DFT results

DFT-HSE06 run on interstitial F near the interface of Si4O5N2 on Si(001), 0.6 Å into the amorphous Si4O5N2 from interface 2, bonded to 1 Si at charge +1, bonded to 1 Si at charge -1, Fermi level at the VBM of Si, against F2 molecules (remark: one site in one model; includes a wider rearrangement of the stack; the defect moves or rebonds away from this site; not checked against measurements) finished: formation energy (charge -1) = -2.23 eV
rev-vdW-DF2 run on CH₂N adsorbed on the (100) facet of NiAl with Al as the terminating layer (remark: this method missed its lab check) finished: formation energy (against CH4(g), NH3(g) and H2(g)) = 0.46 eV
DFT-r2SCAN run on C on Si's site near the interface of nitrided SiO2 on the polar faces of 4H-SiC, 5.6 Å into the amorphous SiO2 from interface 2, the C face, (000-1), of 4H-SiC against nitrided SiO2, at a site bonded to 4 O, Fermi level at the VBM of 4H-SiC, against graphite and Si (remark: one site in one model; not checked against measurements) finished: formation energy (charge 0) = 7.28 eV
DFT-r2SCAN run on Si occupying one C site near the interface between (0001)-oriented 4H-SiC and its Al₂O₃ overlayer, 3.2 Å into the 4H-SiC from interface 2, the C face, (000-1), of 4H-SiC against Al2O3, at a site bonded to 4 Si, Fermi level at the VBM of 4H-SiC, against Si and graphite (remark: one site in one model; not checked against measurements) finished: formation energy (charge +2) = 3.63 eV, formation energy (charge +1) = 3.41 eV, formation energy (charge 0) = 3.55 eV, formation energy (charge -1) = 5.91 eV, formation energy (charge -2) = 7.46 eV
DFT-HSE06 run on an As vacancy near the interface of pseudomorphic In0.5Al0.5As on In0.5Ga0.5As(001), 3.7 Å into the In0.5Ga0.5As from interface 1, at a site bonded to 2 Ga + 2 In, Fermi level at the VBM of In0.5Ga0.5As, against grey As (remark: one site in one model; the defect moves or rebonds away from this site; not converged with the cell's size; not checked against measurements) finished: formation energy (charge -3) = 5.75 eV
rev-vdW-DF2 run on EtCp adsorbed on Al-terminated Ni2Al3(10-11) (remark: this method missed its lab check) finished: formation energy (against CH4(g) and H2(g)) = 5.29 eV
optB88-vdW//rev-vdW-DF2 run on CH₂C(CH)NH₂ adsorbed on the Al/Cu-terminated (101) surface of θ-CuAl₂ (remark: the same calculation in rev-vdW-DF2 missed its lab check; the surface itself rearranges) finished: formation energy (against CH4(g), NH3(g) and H2(g)) = 3.08 eV
DFT-HSE06 run on H interstitial near the a-SiO₂/β-Ga₂O₃(2̄01) interface, 5.2 Å into the β-Ga2O3 from interface 2, bonded to 1 O at charge +1, bonded to 2 Ga at charge -1, Fermi level at the VBM of β-Ga2O3, against H2 molecules (remark: one site in one model; the H stays a proton, with its electrons on the stack's own atoms; not checked against measurements) finished: formation energy (charge 0) = 1.88 eV
r2SCAN+rVV10//rev-vdW-DF2 run on cyclo[CCH(O)CH2CH2CCHCH2CH2] adsorbed on Ir(100) (remark: the same calculation in rev-vdW-DF2 missed its lab check; some starts fell apart, so it may be short-lived) finished: formation energy (against H2O(g), CH4(g) and H2(g)) = 6.50 eV
DFT-r2SCAN run on interstitial O in the SiO₂/Si(110) interface region, 5.7 Å into the amorphous SiO2 from interface 2, bonded to 1 H + 1 O at charge 0, bonded to 1 H + 1 Si at charge -2, Fermi level at the VBM of Si, against O2 molecules (remark: one site in one model; not converged with the cell's size; not checked against measurements) finished: formation energy (charge -2) = 1.74 eV
optB88-vdW//rev-vdW-DF2 run on Hf(HF)(NH)F(ads) on HfN(100) with Hf/N termination (remark: the same calculation in rev-vdW-DF2 missed its lab check; some starts fell apart, so it may be short-lived) finished: formation energy (against Hf(s), HF(g), NH3(g) and H2(g)) = -4.19 eV
rev-vdW-DF2 run on SiH2CH3 adsorbed on Si-terminated Mo3Si(110) precovered with 17.7 F per nm², 1.35 nm² cell (remark: this method missed its lab check on clean surfaces; the surface itself rearranges; the layer rearranges into a higher form than its reference, and a lower one may exist; an adsorbed state may be short-lived) finished: formation energy (against CH4(g), SiH4(g) and H2(g)) = 1.47 eV, change in adsorption energy from the clean surface (positive if weaker) = 2.55 eV
r2SCAN+rVV10//rev-vdW-DF2 run on Zn(C₂H₅) adsorbate on Pt(111) (remark: the same calculation in rev-vdW-DF2 missed its lab check) finished: formation energy (against Zn(s), CH4(g) and H2(g)) = 0.21 eV
DFT-HSE06 run on substitutional Hf on an Zn site near the amorphous HfO₂/amorphous InGaZn₄O₇ interface, 4.1 Å into the amorphous InGaZn4O7 from interface 1, at a site bonded to 4 O, Fermi level at the VBM of amorphous InGaZn4O7, against hcp Hf and hcp Zn (remark: one site in one model; a hybrid's energy for a metal is a doubtful reference; not checked against measurements) finished: formation energy (charge +2) = -9.47 eV
r2SCAN+rVV10//rev-vdW-DF2 run on CCHCHCHC/CoAl(110) adsorption system (Al/Co-terminated, 13.2 Al/nm² preadsorbed), slab cell with a surface area of 0.91 nm² (remark: the same calculation in rev-vdW-DF2 missed its lab check on clean surfaces; the slab's lower magnetic state isn't used) finished: formation energy (against CH4(g) and H2(g)) = 6.77 eV
optB88-vdW//rev-vdW-DF2 run on AlH(CH₃) on Al/Sc-terminated Al₃Sc(111) in the presence of preadsorbed iodine (5.2 × 10¹⁴ atoms/cm²), slab cell with a surface area of 1.16 nm² (remark: the same calculation in rev-vdW-DF2 missed its lab check on clean surfaces) finished: formation energy (against Al(s) and CH4(g)) = -0.15 eV